At the HSE level, GaAl3BAs5 [R3m] shows a computed Eg of 0.84 eV.
At the HSE level, YAuO2 [R-3m, rhombohedral] (remark: doubtful: it includes the strain energy of another functional's geometry) shows an enthalpy of formation of -2.34 eV/atom.
According to GGA-PBEsol, the (010) surface of ScInAlN3 [C2/c] (9.3 Å film) has a computed Eg of 0.00 eV.
According to GGA-PBEsol, a (001)-oriented surface of NbCuSn [Pnma, orthorhombic] (film thickness 11.8 Å) has a work function Φ of 4.20 eV.
According to HISS, substitutional C on the P site (C_P) (next to 1 Al and 3 Ga) in Ga2Al2NP3 [P3m1, trigonal] (dopant: C, 16.7%) has a computed widest DOS gap near the Fermi level EF of 0.233 eV and a computed energy gap between occupied and unoccupied states of 0.000 eV.
At the HSE03 level, a (001)-oriented surface of V3Ru [Cmcm, orthorhombic] (film thickness 10.4 Å) shows a work function Φ of 4.65 eV.
At the HSE level, a neutral O vacancy in MgSnC2O6 [R-3] (40-atom cell, from the pure elements) shows a ΔEf of 4.61 eV.
At the r2SCAN+rVV10 level, Be2Ge2PSbAs2 [C2, monoclinic] shows a computed Eg of 0.54 eV.
At the r²SCAN level, the neutral O vacancy (V_O) in Ti5Si3O [P63/mcm, hexagonal] (supercell size: 36 atoms) shows a mean radial shift ⟨Δr⟩ of the defect's first neighbours (negative if inward) of 0.029 Å and a maximum host-atom displacement of 0.079 Å.
At the HSE level, the (100) surface of MgAg2SiTe4 [I-42m] (12.6 Å film) shows a surface energy of 0.39 J m-2.
At the HSE level, a (11-20)-oriented surface of Hf3VAl2C2 [P3m1, trigonal] (film thickness 6.3 Å) shows a computed Eg of 0.00 eV.
At the GGA-PBEsol level, CsSe3 [P-1] shows a volume of 33.8 Å³ per atom.
At the HSE level, ZrTaPtGe2 [Cm, monoclinic] (remark: doubtful: the cell and its end members may not have kept one structure) shows a ΔE_mix vs. C2/m Zr2PtGe2 and C2/m Ta2PtGe2 of 25.05 meV atom⁻¹.
According to MACE-MPA-0+D3(BJ) (machine-learned potential), SrBiO3 [R3] has a bulk modulus K of 86 GPa.
According to r²SCAN, the neutral Mg vacancy (V_Mg) in MgAgSn [I4/mmm, tetragonal] (supercell size: 30 atoms) has a DOS within ~0.4 eV of EF of 0.344 states/eV per atom.
At the r2SCAN+rVV10 level, substitutional Co on the Pd site (Co_Pd) in TiPdTe4 [P-3m1, trigonal] (substitution level 1/4) shows a DOS within ~0.4 eV of EF of 0.474 states/eV per atom.